AlCo6Fe5 (No. 71); PET-OMat-S (machine-learned potential); bulk modulus B_0: 182 GPa
Zr4Hf2Si3 (No. 38); GGA-PBEsol; bulk modulus B_0: 139 GPa
Ge2Si7C (No. 160); PET-OMAD-S (machine-learned potential); bulk modulus B_0: 92 GPa
V2NiMnO7 (No. 5); PET-OMat-S (machine-learned potential) (remark: not the ground state); bulk modulus B_0: 110 GPa
V5Al4 (I4/mmm); GGA-PBEsol; bulk modulus B_0: 150 GPa
Mn3Ge2 (No. 166); r²SCAN (remark: doubtful); bulk modulus B_0: 117 GPa
Ga2AlB5N8 (R3m); PET-MAD-S 1.6 (machine-learned potential); bulk modulus B_0: 282 GPa
BiSc2SbS4 (No. 5); GGA-PBEsol; bulk modulus B_0: 66 GPa
Lu2Ba3O6 (No. 139); MACE-MPA-0+D3(BJ) (machine-learned potential); bulk modulus B_0: 93 GPa
Co7Ru5 (No. 187); PET-OMat-S (machine-learned potential); bulk modulus B_0: 217 GPa
La3RhAu (Cmcm); PET-MAD-S 1.6 (machine-learned potential); bulk modulus B_0: 46 GPa
CaRa2SeO6 (No. 225); GGA-PBEsol; bulk modulus B_0: 117 GPa